{"formula": "LaCa₄", "sg": "R-3m, No. 166", "xc": "HSE06", "electronic DOS in a window of about ±0.2 eV centered on the Fermi energy [states/eV per atom]": 1.171}
{"formula": "BiInAu₂Ba", "sg": "I-4m2, No. 119", "xc": "r²SCAN+D3(BJ)-ATM+SOC", "electronic DOS in a window of about ±0.2 eV centered on the Fermi energy [states/eV per atom]": 0.481}
{"formula": "Al₂CuNi₂(11-20) surface", "sg": "P3m1, No. 156", "case": "7.9 Å thick film", "xc": "HSE06", "electronic DOS in a window of about ±0.2 eV centered on the Fermi energy [states/eV per atom]": 0.363}
{"formula": "FeSi₂(110) surface", "sg": "Fm-3m, No. 225", "case": "7.6 Å thick film", "xc": "PBEsol", "electronic DOS in a window of about ±0.2 eV centered on the Fermi energy [states/eV per atom]": 0.706}
{"formula": "BiInO₂(11-20) surface", "sg": "R-3m, No. 166", "case": "8.4 Å thick film", "xc": "PBEsol", "electronic DOS in a window of about ±0.2 eV centered on the Fermi energy [states/eV per atom]": 0.300}
{"formula": "CuSr₂", "case": "(110)-oriented film, film thickness ~8 Å", "xc": "optB88-vdW", "electronic DOS in a window of about ±0.2 eV centered on the Fermi energy [states/eV per atom]": 1.007}
{"formula": "Nb5Mo4Ru", "sg": "P4/mmm", "xc": "PBEsol", "electronic DOS in a window of about ±0.2 eV centered on the Fermi energy [states/eV per atom]": 0.576, "Voigt–Reuss–Hill shear modulus [GPa]": 89.90, "polycrystalline Young's modulus (Hill) [GPa]": 239.3, "elastic stiffness coefficient c11 [GPa]": 405.3, "elastic stiffness coefficient c12 [GPa]": 156.5, "elastic stiffness coefficient c13 [GPa]": 147.0}
{"formula": "VIrCoAl", "sg": "F-43m", "xc": "MS0", "electronic DOS in a window of about ±0.2 eV centered on the Fermi energy [states/eV per atom]": 0.226, "average electron speed at the Fermi level [10⁵ m/s]": 1.403, "degree of spin polarisation around EF [%]": 98.44, "largest local magnetic moment (spin contribution) [μB]": 1.555}
{"formula": "Sr3Pd2As3", "sg": "Cmcm", "case": "(110) surface, 8.1 Å film", "xc": "PBEsol", "electronic DOS in a window of about ±0.2 eV centered on the Fermi energy [states/eV per atom]": 0.589}
{"formula": "AlTi₄Sb(110) surface", "sg": "C2/m, No. 12", "case": "13.6 Å thick film", "xc": "r²SCAN", "electronic DOS in a window of about ±0.2 eV centered on the Fermi energy [states/eV per atom]": 1.046}
{"formula": "ZnV₄GeC₂(11-20) surface", "sg": "P-6m2, No. 187", "case": "5.9 Å thick film", "xc": "r²SCAN", "electronic DOS in a window of about ±0.2 eV centered on the Fermi energy [states/eV per atom]": 0.759}
{"formula": "AlFeMnMo(110) surface", "sg": "F-43m, No. 216", "case": "4.1 Å thick film", "xc": "PBEsol", "electronic DOS in a window of about ±0.2 eV centered on the Fermi energy [states/eV per atom]": 1.151, "degree of spin polarisation around EF [%]": -17.69, "largest local magnetic moment (spin contribution) [μB]": 2.274}
{"formula": "HfTa2TiSe8", "sg": "Cm", "case": "sheet, 1 layer", "xc": "mBEEF", "electronic DOS in a window of about ±0.2 eV centered on the Fermi energy [states/eV per atom]": 0.439}
{"formula": "GaZnRhIr", "sg": "F-43m, No. 216", "xc": "PBEsol", "electronic DOS in a window of about ±0.2 eV centered on the Fermi energy [states/eV per atom]": 0.248, "average electron speed at the Fermi level [10⁵ m/s]": 9.009}
{"formula": "PtPdSb₂", "sg": "P-3m1, No. 164", "xc": "rev-vdW-DF2", "electronic DOS in a window of about ±0.2 eV centered on the Fermi energy [states/eV per atom]": 0.513, "average electron speed at the Fermi level [10⁵ m/s]": 6.718}
{"formula": "PdRuTi₄(101) surface", "sg": "P4/mmm, No. 123", "case": "5.8 Å thick film", "xc": "PBEsol", "electronic DOS in a window of about ±0.2 eV centered on the Fermi energy [states/eV per atom]": 1.163}
{"formula": "SnPtRhSc(100) surface", "sg": "I-4m2, No. 119", "case": "4.2 Å thick film", "xc": "r²SCAN", "electronic DOS in a window of about ±0.2 eV centered on the Fermi energy [states/eV per atom]": 0.445}
{"formula": "Ag₄Au₅Pt(110) surface", "sg": "P4/mmm, No. 123", "case": "8.1 Å thick film", "xc": "PBEsol", "remark": "doubtful", "electronic DOS in a window of about ±0.2 eV centered on the Fermi energy [states/eV per atom]": 0.401}
{"formula": "Ga₃IrCa", "sg": "I4mm, No. 107", "xc": "PBEsol", "electronic DOS in a window of about ±0.2 eV centered on the Fermi energy [states/eV per atom]": 0.475, "Voigt–Reuss–Hill shear modulus [GPa]": 25.03, "polycrystalline Young's modulus (Hill) [GPa]": 68.11, "elastic stiffness coefficient c11 [GPa]": 107.6, "elastic stiffness coefficient c12 [GPa]": 47.90, "elastic stiffness coefficient c13 [GPa]": 78.21}
{"formula": "PtIr₃(11-20) surface", "sg": "R-3m, No. 166", "case": "5.5 Å thick film", "xc": "HSE03", "electronic DOS in a window of about ±0.2 eV centered on the Fermi energy [states/eV per atom]": 1.173}
{"formula": "Ag₃Y₃Si₂Ge(10-10) surface", "sg": "P-62m, No. 189", "case": "18.1 Å thick film", "xc": "vdW-DF", "electronic DOS in a window of about ±0.2 eV centered on the Fermi energy [states/eV per atom]": 0.210}
{"formula": "Al₅Ru₆Nb(001) surface", "sg": "Immm, No. 71", "case": "12.7 Å thick film", "xc": "PBEsol", "electronic DOS in a window of about ±0.2 eV centered on the Fermi energy [states/eV per atom]": 0.803}
{"formula": "ordered Sb₂Se₀.₅Te₂.₅", "sg": "Imm2, No. 44", "xc": "SG4", "electronic DOS in a window of about ±0.2 eV centered on the Fermi energy [states/eV per atom]": 0.635}
{"formula": "Y₆C₂N(010) surface", "sg": "C2/m, No. 12", "case": "5.3 Å thick film", "xc": "BEEF-vdW", "electronic DOS in a window of about ±0.2 eV centered on the Fermi energy [states/eV per atom]": 1.238}